r2SCAN meta-GGA predicts that trigonal Y2Zn6Sn intermetallic [No. 164] has a calculated band gap of 0.0 eV. HISS predicts that Au2GeSe3 [Cc] has a calculated band gap of 1.8 eV. HSE06 hybrid DFT gives orthorhombic ordered Ga0.2In0.8As [No. 44] a calculated band gap of 0.4 eV. Experimentally, Ga0.2In0.8As (alloy, F-43m) has a band gap of 0.51 eV (film, 300 K, direct, epitaxial single crystal on (100) GaAs, n = 1e17 to 1e18 cm-3, electroreflectance). HSE06 hybrid DFT predicts that rhombohedral cesium scandium sulfide (CsScS2) [No. 160] has a calculated band gap of 2.8 eV. HISS predicts that Cd3Zn2Se4Te [Cm] (at 2 GPa) has a calculated band gap of 2.0 eV. DFT-LDA predicts that tetragonal Sc4In2YLaTe4 [No. 107] has a calculated band gap of 0.0 eV. optPBE-vdW predicts that tetragonal PtCu2 intermetallic [No. 139] has a calculated band gap of 0.0 eV. PBEsol0 predicts that tetragonal LaTeO [No. 139] has a calculated band gap of 1.9 eV. SG4 gives NbVNi4 [Cmmm] a calculated band gap of 0.0 eV. r2SCAN+SOC gives monoclinic Hg3ZnMg2Se3Te3 [No. 8] a calculated band gap of 0.2 eV. DFT (PBEsol) gives monoclinic HgCu2SiSeTe3 [No. 8] (-3.6% uniaxial strain along [100], other dimensions held) (remark: doubtful: the gap is so narrow that the bands may be crossed or inverted) a calculated band gap of 0.1 eV. WC predicts that orthorhombic CoPdCu intermetallic [No. 44] has a calculated band gap of 0.0 eV. HSE06 hybrid DFT predicts that tetragonal Hf3NbPd2 intermetallic [No. 99] has a calculated band gap of 0.0 eV. GLLB-SC gives trigonal ordered In0.25Al0.75P [No. 156] (+6.75% shear strain between [0001] and [1-100]) a calculated band gap of 2.4 eV. AM05 gives monoclinic Sr6STeSe4 [No. 12] a calculated band gap of 2.0 eV. r2SCAN meta-GGA gives Ti3MoRu2 [Cmmm] a calculated band gap of 0.0 eV. DFT (PBEsol) gives tetragonal gallium aluminum arsenide (GaAl2As3) [No. 119] (+2% uniaxial strain along [001], other dimensions held) a calculated band gap of 1.1 eV. SOGGA11-X predicts that tetragonal indium copper chloride (In3CuCl4) [No. 121] has a calculated band gap of 4.0 eV. DD-r2SCANH predicts that monoclinic OsCs2O2F4 [No. 12] has a calculated band gap of 5.6 eV. revTPSS predicts that tetragonal Au2Sr2GeSi [No. 99] has a calculated band gap of 0.0 eV. HSE06 hybrid DFT gives rhombohedral Zr2Au3In2 intermetallic [No. 166] a calculated band gap of 0.0 eV. M05-2X predicts that tetragonal CsNaMg2Bi2 intermetallic [No. 99] has a calculated band gap of 2.7 eV. DD-r2SCANH gives orthorhombic Freon 13 (CClF3) [No. 36] (at 8 GPa) a calculated band gap of 11.5 eV. HSE06 hybrid DFT gives rock-salt magnesium selenide [No. 225] (-1% uniaxial strain along [111]) a calculated band gap of 2.6 eV. As measured, unstrained MgSe (zinc blende, F-43m) has a band gap of 4.05 eV (300 K). HISS gives monoclinic copper mercury indium selenide (CuHg2InSe4) [No. 8] a calculated band gap of 0.7 eV. HSE06 hybrid DFT gives Si2Te [Cmcm] (at 8 GPa) a calculated band gap of 0.0 eV. HSE03 gives cubic ordered Mg0.5Cd0.5Pd [No. 225] a calculated band gap of 0.0 eV. HSE06 hybrid DFT gives titanium(IV) oxide(H) a calculated band gap of 4.2 eV. Measurements on TiO2 (anatase, I41/amd) find a band gap of 3.2 eV (bulk value). AM05 predicts that BeCu2SiS4 [I-42m] (+1% biaxial strain in the (100) plane) has a calculated band gap of 1.5 eV. LAK gives In2Ga2NSb3 [P3m1] a calculated band gap of 0.0 eV. GAM gives triclinic LuBr2Cl [No. 1] a calculated band gap of 4.3 eV. DFT (PBEsol) gives orthorhombic bismuth oxysulphide (Bi2O2S) [No. 58] a calculated band gap of 0.8 eV.